Computed values

gas-phase dissociative electron attachment e⁻ + WOCl4(thf) → WOCl3(thf)⁻ + Cl, thf: tetrahydrofuran; ωB97M-V//ωB97X-D3(BJ) (remark: not checked against measurements; far from the other functionals; a ground state's spin is unsure); thermochemical threshold energy at 0 K: 0.75 eV
gas-phase ion-pair formation e⁻ + SiBr(NMe2)2 → SiBr(NMe2)⁻ + NMe2⁺ (rearranged) + e⁻; r2SCAN-D4//ωB97X-D3(BJ) (remark: not checked against measurements); thermochemical threshold energy at 0 K: 7.42 eV
gas-phase dissociative electron attachment e⁻ + PCl2(hmds) → PCl(hmds) + Cl⁻, hmds: bis(trimethylsilyl)amido; PBE0-D3(BJ)//ωB97X-D3(BJ) (remark: not checked against measurements); thermochemical threshold energy at 0 K: -0.17 eV
gas-phase EI fragmentation e⁻ + SiF3{N(SiMe3)2} → SiF3⁺ + •N(SiMe3)2 + 2 e⁻, hmds: bis(trimethylsilyl)amido; B2GP-PLYP-D3(BJ)//ωB97X-D3(BJ) (remark: not checked against measurements); thermochemical threshold energy at 0 K: 14.51 eV
the gas-phase ion-pair formation e⁻ + SbMe2(NiPr2) → SbMe2⁻ + NiPr2⁺ (rearranged) + e⁻; ωB97M-V//ωB97X-D3(BJ) (remark: not checked against measurements); thermochemical threshold energy at 0 K: 5.95 eV
the gas-phase dissociative ionization e⁻ + MgCpPh → MgPh + Cp⁺ + 2 e⁻; PBE0-D3(BJ)//ωB97X-D3(BJ) (remark: not checked against measurements); thermochemical threshold energy at 0 K: 11.71 eV
gas-phase ion-pair formation e⁻ + SeMe(OtBu) → SeMe⁻ + OtBu⁺ (rearranged) + e⁻; B2GP-PLYP-D3(BJ)//ωB97X-D3(BJ) (remark: not checked against measurements); thermochemical threshold energy at 0 K: 6.48 eV
gas-phase dissociative electron attachment e⁻ + BBr3(NHMe2) → BBr2(NHMe2) + Br⁻; CCSD(T)//ωB97X-D3(BJ) (remark: not checked against measurements); thermochemical threshold energy at 0 K: 0.85 eV
gas-phase ion-pair formation e⁻ + Hf(NH2)2(NMe2) → Hf(NH2)2⁻ + NMe2⁺ (rearranged) + e⁻; r2SCAN-D4//ωB97X-D3(BJ) (remark: not checked against measurements); thermochemical threshold energy at 0 K: 9.67 eV
gas-phase ion-pair formation e⁻ + AsMe2(NHtBu) → AsMe2⁻ + NHtBu⁺ (rearranged) + e⁻; B2GP-PLYP-D3(BJ)//ωB97X-D3(BJ) (remark: not checked against measurements); thermochemical threshold energy at 0 K: 7.04 eV
gas-phase dissociative electron attachment e⁻ + SnMe2(CF3) → SnMe2⁻ + CF3; CCSD(T)//ωB97X-D3(BJ) (remark: not checked against measurements); thermochemical threshold energy at 0 K: 0.95 eV
gas-phase dissociative electron attachment e⁻ + GeH3(OSiMe3) → GeH3⁻ + OSiMe3; CCSD(T)//ωB97X-D3(BJ) (remark: not checked against measurements); thermochemical threshold energy at 0 K: 2.93 eV